Calculated properties

Formula	Space group	Case	Method	Remark	Result
trigonal Mo1 S3 Se1 Ta1	P3m1	-	rev-vdW-DF2	-	mean density of states in a window of roughly ±0.2 eV centred on E$_{F}$ 0.435 states/eV per atom
TiOCl (titanium(III) oxide chloride)	-	two-dimensional crystal, under an in-plane biaxial strain of +2.4%	PBEsol	-	mean density of states in a window of roughly ±0.2 eV centred on E$_{F}$ 0.522 states/eV per atom; total energy per atom referenced to zero strain 9.058 meV per atom; average in-plane stress (tensile positive) 3.285 N/m
HgNO3	R3m	-	revTPSS	-	mean density of states in a window of roughly ±0.2 eV centred on E$_{F}$ 0.240 states/eV per atom
orthorhombic yttrium scandium iron antimonide Y$_{3}$Sc$_{3}$FeSb$_{2}$	Amm2	-	BLYP	-	mean density of states in a window of roughly ±0.2 eV centred on E$_{F}$ 1.103 states/eV per atom
rhombohedral Nd-Li-Ag compound Nd$_{2}$Li$_{3}$Ag	R$\bar{3}$m	+3% [0001] uniaxial strain, lateral dimensions fixed	PBEsol	doubtful: the cells may be in different spin or electronic states, so their differences needn't come from the stated change	mean density of states in a window of roughly ±0.2 eV centred on E$_{F}$ 2.646 states/eV per atom; degree of spin polarisation around E$_{F}$ 73.15 %; largest atomic spin magnetic moment 3.413 μ_B; total energy per atom referenced to zero strain 0.087 meV per atom
rhombohedral cobalt nickel oxide CoNiO$_{2}$	R$\bar{3}$m	+1.5% [0001] uniaxial strain, lateral dimensions fixed	PBEsol	-	mean density of states in a window of roughly ±0.2 eV centred on E$_{F}$ 0.585 states/eV per atom; average electron speed at the Fermi level 1.492 10⁵ m/s; degree of spin polarisation around E$_{F}$ -98.68 %; largest atomic spin magnetic moment 2.312 μ_B; total energy per atom referenced to zero strain 1.805 meV per atom; σ$_{uniaxial}$ (tensile > 0) 4.982 GPa
rock-salt gallium monoarsenide	-	-	PBE+D3(BJ)	-	mean density of states in a window of roughly ±0.2 eV centred on E$_{F}$ 0.550 states/eV per atom; average electron speed at the Fermi level 9.550 10⁵ m/s
tetragonal barium mercury arsenide BaHg$_{2}$As$_{2}$	I4/mmm	-	PBE	-	mean density of states in a window of roughly ±0.2 eV centred on E$_{F}$ 0.366 states/eV per atom
orthorhombic hafnium zirconium titanium nitride HfZr$_{2}$TiN$_{4}$	Pmm2	-	PBEsol	-	mean density of states in a window of roughly ±0.2 eV centred on E$_{F}$ 0.353 states/eV per atom
hexagonal Ge1 Pt4 V1	P$\bar{6}$m2	(0001)-plane biaxial strain: -1.2%	PBEsol	-	mean density of states in a window of roughly ±0.2 eV centred on E$_{F}$ 0.915 states/eV per atom; degree of spin polarisation around E$_{F}$ 35.62 %; largest atomic spin magnetic moment 0.961 μ_B; total energy per atom referenced to zero strain 5.987 meV per atom; direction-averaged in-plane stress σ$_{ip}$ (positive for tension) -5.239 GPa
tetragonal platinum tin silicide Pt$_{5}$SnSi	P4/mmm	-	LDA	-	mean density of states in a window of roughly ±0.2 eV centred on E$_{F}$ 0.150 states/eV per atom
tetragonal lanthanum indium gallium sulfide LaInGa$_{2}$S$_{6}$	P4/mmm	-	PBE	-	mean density of states in a window of roughly ±0.2 eV centred on E$_{F}$ 0.714 states/eV per atom